Computed values

| Formula | Space group | Functional | Reflectance at 450 nm [%] | Reflectance at 550 nm [%] | Reflectance at 633 nm [%] | Reflectance at 650 nm [%] |
|---|---|---|---|---|---|---|
| BaIr$_{3}$Ge$_{2}$ (barium iridium germanide) | P6/mmm, #191 | r2SCAN | 49 | 64 | 60 | 60 |
| Ti3Ni2Ga3 | P-62m | r2SCAN | 55 | 56 | 57 | 56 |